{"compound": "beta-silicon nitride", "space_group": "P6_3/m", "system": "iron interstitial (Fe_i), net spin 4 μB at charge +2 and 3 μB at charge +1", "method": "DD-r2SCAN", "charge-state transition level (2+/+) referenced to the VBM [eV]": 2.09, "charge-state transition level (2+/+) under the CBM [eV]": 4.87}